Calculated properties

Q: What does r²SCAN give for yavapaiite-type BaGeP2O8 (C2/m)?
A: The Δa/a_0 in percent at a ΔV/V_0 of 1% is 0.52, the Δb/b (%) per 1% ΔV/V is 0.06 and the Δc/c_0 in percent at a ΔV/V_0 of 1% is 0.39.

Q: What does r²SCAN give for the Pr-Pt-Al compound PrPtAl (Pnma)?
A: The single-axis rms displacement u_rms (Pr, 298 K) is 0.089 Å, the single-axis rms displacement u_rms (Pt, 298 K) is 0.089 Å and the single-axis rms displacement u_rms (Al, 298 K) is 0.095 Å.